CHOH adsorbed on Ru(0001) precovered with 1.3 dmpd per nm² (1.59 nm² cell, dmpd: 2,4-dimethylpentadienyl) was studied in r2SCAN+rVV10//rev-vdW-DF2 (remark: the same calculation in rev-vdW-DF2 missed its lab check on clean surfaces; an adsorbed state may be short-lived; the clean surface's cell may differ in width), where its adsorption energy difference from the bare surface (positive if weaker) equals 0.17 eV.
Within rev-vdW-DF2, HCO adsorbed on Mo(321) precovered with 1.2 PhEt per nm² (1.67 nm² cell, PhEt: ethylbenzene) (remark: this method missed its lab check on clean surfaces; the clean surface's cell may differ in width) is found to have an adsorption energy difference from the bare surface (positive if weaker) of 0.01 eV.
Within rev-vdW-DF2, COOH* on Rh(111) at an EtCp precoverage of 1.9 nm⁻² (A = 1.57 nm²) (remark: this method missed its lab check on clean surfaces; the clean surface's cell may differ in width) is found to have an adsorption energy difference from the bare surface (positive if weaker) of -0.05 eV.
CH2CCHC on O-precovered Ir(111) (3.9 O/nm²) (A = 1.03 nm²) was studied in rev-vdW-DF2 (remark: this method missed its lab check on clean surfaces), where its adsorption energy difference from the bare surface (positive if weaker) equals 0.39 eV.